Computed values

formula  symmetry  case  theory  remark  result
Cs3Au2Br  P4/mmm  (110) surface, 5.9 Å thick layer  HSE06  -  mean distance to the nearest neighbour 3.662 Å; distance between the film's outermost nuclei 3.129 Å; shortest distance between two atoms 3.658 Å
ZrRuPdGa  I-4m2  (100) surface, 8.4 Å thick layer  r2SCAN  -  mean distance to the nearest neighbour 2.645 Å; distance between the film's outermost nuclei 6.518 Å; shortest distance between two atoms 2.582 Å
PtSSe  R-3m  vanadium on the Pt site, 1 in every 8 substituted  HSE06+D3(BJ)  doubtful: the moment doesn't fit the electron count, so bands are partly filled on this k-mesh  calculated widest gap near the Fermi level 0.539 eV; calculated gap between filled and empty levels 0.000 eV; net spin moment of the cell 1.25 μB; largest spin moment on one atom 1.756 μB
SnSeCNF  Pnma  -  r²SCAN+rVV10  -  volume 20.4 Å³/atom
Pb2GeSe4  Ama2  -  PET-OMAD-S (machine-learned potential)  -  formation energy -0.39 eV/atom
Ca6Pd5Ag  Cmmm  -  PBEsol  -  bulk modulus 60 GPa
Ba2Pd6AlSb  R-3m  -  SevenNet-0 (machine-learned potential)  -  elastic constant C44 18.48 GPa; Poisson's ratio (Hill average) 0.380; longitudinal speed of sound in a polycrystal 3.763 km/s; transverse speed of sound in a polycrystal 1.655 km/s; elastic Debye temperature 192.9 K
LiZrMn2Se6  P-3m1  neutral Zr self-interstitial (Zr(i)), periodic cell with 30 atoms  MVS  -  density of states within about 0.4 eV of the Fermi level 0.360 states/eV per atom; spin polarisation near the Fermi level 75.16 %; net spin moment of the cell 24.12 μB; largest spin moment on one atom 4.188 μB
Mg4Ag5Zn  P4/mmm  (110) surface, 9.2 Å thick layer  PBEsol  -  work function 4.15 eV
ScIn3GaN5  Imm2  (100) surface, 3.4 Å thick layer  HISS  doubtful: the cells may differ in a second way, such as a distortion that only some of them made, so their differences needn't come from the stated change  ionization energy 5.68 eV
YAu  -  film with its surfaces parallel to the (100) planes, ≈11 Å thick, Au → Ag substitution at the outermost Au sites  HSE06  -  work function 3.26 eV
La2PdIn2  C2/m  (010) surface, 6.0 Å film  PET-OMat-S (machine-learned potential)  -  surface energy 0.80 J/m2